First-principles data

[RPBE on rescaled r2SCAN geometries] an extra O atom in amorphous Ta4N5, mean over cells, without zero-point energy (remark: not checked against measurements; a most stable site has a host atom moved to another place, and a lower one may have been missed; a lower path may have been missed; for H in metallic glasses such barriers are mostly above the measured ones; a learned potential made the glass): Ea for diffusion = 3.05 eV